Ag₄(SO₄)Te (P2₁3) / HSE06 (on a learned potential's structures, which DFT didn't relax again where its forces were small, with any size correction from that potential's own relaxations, and in HSE06's lattice) (remark: here with no correction for the supercell's size) / migration barrier for interstitial Cu along the easiest path, by HSE06 0.5 eV
Zn3Ga4Ge6N14 (P3), ion: Cu, by: interstitial, directions: 1 / a search for hops corrected in HSE06 (with a learned potential, which alone relaxed some or all structures) / migration barrier for interstitial Cu along the easiest path, by HSE06 5.07 eV
alpha-strontium metasilicate (C2/c), ion: Cu, by: interstitial, directions: 1 / a search for hops corrected in HSE06 (with a learned potential, which alone relaxed some or all structures) / migration barrier for interstitial Cu along the easiest path, by HSE06 0.96 eV
manganese pyroantimonate (Fd3̄m), ion: Cu, by: interstitial, directions: 1 / a search for hops corrected in HSE06 (with a learned potential, which alone relaxed some or all structures) / migration barrier for interstitial Cu along the easiest path, by HSE06 2.02 eV
Cr2O3 (R-3c), ion: Cu, by: interstitial, directions: 1 / HSE06 (on a learned potential's structures, which DFT didn't relax again where its forces were small, with any size correction from that potential's own relaxations, and in HSE06's lattice) / migration barrier for interstitial Cu along the easiest path, by HSE06 2.97 eV
brownmillerite-type dicalcium aluminate, ion: Cu, by: interstitial, directions: 1 / a search for hops corrected in HSE06 (with a learned potential, which alone relaxed some or all structures) (remark: here with no correction for the supercell's size) / migration barrier for interstitial Cu along the easiest path, by HSE06 0.46 eV
iron(II) titanate (P1̄), ion: Cu, by: interstitial, directions: 1 / a search for hops corrected in HSE06 (with a learned potential, which alone relaxed some or all structures) / migration barrier for interstitial Cu along the easiest path, by HSE06 0.66 eV
Ca5MgHfO8 (Immm), ion: Cu, by: interstitial, directions: 1 / HSE06 (on a learned potential's structures, which DFT didn't relax again where its forces were small, with any size correction from that potential's own relaxations, and in HSE06's lattice) (remark: here with no correction for the supercell's size) / migration barrier for interstitial Cu along the easiest path, by HSE06 2.02 eV
barium hafnium tantalum oxide (Ba₈Hf₃Ta₄O₂₄) (Cmmm), ion: Cu, by: interstitial, directions: 1 / a search for hops corrected in HSE06 (with a learned potential, which alone relaxed some or all structures) / migration barrier for interstitial Cu along the easiest path, by HSE06 3.82 eV
zinc metaborate (I4̄), ion: Cu, by: interstitial, directions: 1 / HSE06 (on a learned potential's structures, which DFT didn't relax again where its forces were small, with any size correction from that potential's own relaxations, and in HSE06's lattice) / migration barrier for interstitial Cu along the easiest path, by HSE06 1.60 eV
aluminum niobium oxide (Al₂Nb₆O₁₁) (P3̄m1), ion: Cu, by: interstitial, directions: 1 / a search for hops corrected in HSE06 (with a learned potential, which alone relaxed some or all structures) / migration barrier for interstitial Cu along the easiest path, by HSE06 3.05 eV
dysprosium protactinium oxide (DyPaO₄) (I4₁/amd), ion: Cu, by: interstitial, directions: 1 / a search for hops corrected in HSE06 (with a learned potential, which alone relaxed some or all structures) / migration barrier for interstitial Cu along the easiest path, by HSE06 2.16 eV